compound, functional, remark, "surface reaction energy ΔE, each adsorbate in its own cell [eV]"
CNH* dissociation into NH* and C* on Ru(0001), rev-vdW-DF2, not checked against measurements, -0.97
CHCC + O → CCC + OH reaction with all species adsorbed on Mo(111), RPBE//rev-vdW-DF2, not checked against measurements, 1.01